First-principles data

nitrogen in-diffusion at Rh(111), initial state: most stable subsurface site down to 2.15 Å, final state: most stable site 2.15–4.3 Å deep, moving atom: the most weakly adsorbed of 6 N per cell (10.6 nm⁻²), others remain adsorbed
functional: r2SCAN+rVV10 + harmonic transition-state theory on rescaled rev-vdW-DF2 geometries and vibrations
remark: not checked against measurements; the slab may have a lower magnetic state
log10 of the rate constant in s⁻¹ (200 °C): -3.6
log10 of the rate constant in s⁻¹ (300 °C): -0.6
log10 of the rate constant in s⁻¹ (400 °C): 1.4

free pair of neutral antimony and tellurium atoms, lowest-energy electronic solution found, head-on encounter, energy as E_CM
functional: scalar-relativistic CCSD(T)
remark: not checked against measurements
distance of closest approach (at 1 eV): 2.064 Å
distance of closest approach (at 3 eV): 1.979 Å
distance of closest approach (at 10 eV): 1.803 Å
distance of closest approach (at 30 eV): 1.566 Å
distance of closest approach (at 100 eV): 1.266 Å
distance of closest approach (at 300 eV): 1.009 Å

vacancy-compensated Y-doped ZrO₂ (monoclinic, P21/c) with 12.5% Y on cation sites and 3.12% vacancies on O sites, on a (111) polar-phase template at +2% epitaxial strain, in its own energetically favored orientation, one Zr₂₈Y₄O₆₂ quasirandom configuration
functional: r2SCAN+rVV10
remark: not checked against measurements
mean static permittivity (at fixed strain): 20.5
static permittivity normal to the film (at fixed strain, with its long axis at about 55° to the film's normal, its twofold axis at about 55° to the film's normal and the normal within its obtuse angle): 20.9
mean optical permittivity: 4.83
lowest principal static permittivity (at fixed strain): 18.1
middle principal static permittivity (at fixed strain): 21.1
highest principal static permittivity (at fixed strain): 22.4

second transition state in the aqueous cleavage of the P-O bond of PO(OH)2-OPO(OH)2 (a cluster model of phosphosilicate glass) by HF with H3O⁺, 3 further explicit waters, etchant at 1 mol/L, its parts already together, associative path; at this point: H transfer
functional: B3LYP-D4/C-PCM
P-O distance (bond to the leaving group): 1.778 Å
magnitude of the imaginary frequency: 561 cm-1

wurtzite GaN alloyed with Sc at 33.3% of the cation sites, (0001) thin film under +3% biaxial strain, one quasirandom Ga₃₂Sc₁₆N₄₈ supercell
functional: DFT (r2SCAN)
remark: the same calculation in HSE06 missed its lab check
computed band gap (counting any defect levels): 2.48 eV

CH₃N(C)CH₃_ads on cobalt (0001)
functional: rev-vdW-DF2
remark: this method missed its lab check
formation energy (against CH4(g), NH3(g) and H2(g)): 2.36 eV

clean C54-TiSi₂(001), reaction [C2H3O2]* + Hf(NMe2)4 → NMe2* + [C2H3O2]Hf(NMe2)3* (Hf(NMe2)4 = tetrakis(dimethylamido)hafnium) at a full inhibitor layer of acetic acid (bound by AcOH → C2H3O2* + H*; 3.2 per nm²), lateral cell area: 1.57 nm²
functional: r2SCAN+rVV10
remark: not checked against measurements; from a constrained structure, not a true saddle; the slab has a lower form
transition-state energy (relative to the separated reactants): -0.37 eV
activation barrier (from the adsorbed state): 0.65 eV

tetragonal P42/nmc Hf₀.₅Zr₀.₅O₂ with Si substituting 6.25% of the cations, on a (001) polar-phase template at +2% epitaxial strain, in its own energetically favored orientation, one Hf₁₅Zr₁₅Si₂O₆₄ quasirandom configuration
functional: HSE06 on r2SCAN+rVV10 geometries
remark: the same calculation in r2SCAN+rVV10 missed its lab check; the tetragonal cell is distorted, and is tetragonal only on average
energy relative to the monoclinic film: 52.8 meV per formula unit

interstitial Co in organosilicate glass (SiCOH) with a CH3/Si ratio of 2/3, in charge state -1, E_F = (E_VBM + E_CBM)/2, averaged over the most favourable site per cell
functional: r2SCAN+rVV10 on r2SCAN geometries
remark: not checked against measurements; the glass is a bond-switching model
solution energy (against bulk Co): 5.16 eV
solution energy (against a free Co atom): 0.27 eV

gas-phase reaction GaCp + H2O → Ga(OH) + CpH
functional: ωB97M-V//PBE0-D3(BJ)
remark: not checked against measurements
reaction enthalpy at 298 K: 46.2 kJ/mol
Gibbs energy of reaction at 298 K and 1 bar: 38 kJ/mol
Gibbs energy of reaction at 500 K and 1 bar: 32 kJ/mol
Gibbs energy of reaction at 700 K and 1 bar: 27 kJ/mol

formation of the Al(OSiH₃)⁺/H⁻ ion pair in electron collisions with free AlH(OSiH₃) molecules
functional: CCSD(T)//ωB97X-D3(BJ)
remark: not checked against measurements
thermochemical threshold energy at 0 K: 9.60 eV

trivalent silicon defect (neighbors: 2 Ge + 1 O) near the interface of Si-lattice-matched strained Si₀.₇₅Ge₀.₂₅(001) with a HfO₂-on-SiO₂ dielectric, 0.4 Å into the Si0.75Ge0.25 from interface 4, the lower (001) face of Si0.75Ge0.25 against SiO2, total charge 0, reaction: among the atoms of Si• + H2S, a step that breaks Hf-S and forms Si-S and Hf-H
functional: r2SCAN+rVV10 + transition-state theory with a kT/h prefactor
remark: one path at one site in one model; a more direct path may be much lower; not checked against measurements
log10 of the zero-point-corrected forward rate per second (at 125 °C): 5.9
log10 of the zero-point-corrected forward rate per second (at 400 °C): 9.0
log10 of the zero-point-corrected reverse rate per second (at 125 °C): 10.1
log10 of the zero-point-corrected reverse rate per second (at 400 °C): 11.5

clean (110) facet of W, reaction SiH3(NSi2H6) → SiH2(NSi2H6)* + H* at a full inhibitor layer of (dimethylamino)trimethylsilane (bound by SiMe3(NMe2) → SiC5H14N* + ½ H2; 2.0 per nm²), less one molecule per cell,, lateral cell area: 1.48 nm²
functional: optB88-vdW//r2SCAN+rVV10
remark: not checked against measurements
transition-state energy (relative to the separated reactants): -5.39 eV
activation barrier (from the adsorbed state): 0.06 eV
shift of the transition-state energy by the inhibitor (inhibited less uninhibited surface, each at its best site): -0.02 eV
reaction energy (from the separated reactants to the adsorbed products): -5.76 eV

free pair of neutral sulfur and vanadium atoms, lowest-energy electronic solution found, head-on encounter, energy as E_CM
functional: scalar-relativistic CCSD(T)
remark: not checked against measurements; less sure, as one determinant describes the pair poorly
distance of closest approach (at 30 eV): 1.174 Å

Nb at the Σ7 symmetric tilt grain boundary with [0001] tilt axis and (213̄0) boundary plane in hcp Ru, solute coverage of one atom per 0.61 nm²
functional: DFT (PBEsol)
remark: the same calculation in r2SCAN missed its lab check
segregation energy from a substitutional site in bulk Ru (negative if bound) (most stable site): -1.22 eV

F atom elimination from SbOF upon gas-phase electron capture to leave the SbO⁻ anion
functional: PBE0-D3(BJ)//ωB97X-D3(BJ)
remark: not checked against measurements
thermochemical threshold energy at 0 K: 2.95 eV